{"formula": "K on Hf's site in amorphous Hf41Si11N48", "case": "mean over sites", "xc": "PBEsol on r²SCAN geometries", "remark": "not checked against measurements; a learned potential made the glass; some hops differ from the host atom's; sites were chosen for an easy hop of the host's atom", "E_bind to an adjacent Hf vacancy (> 0 for attraction) [eV]": 0.42}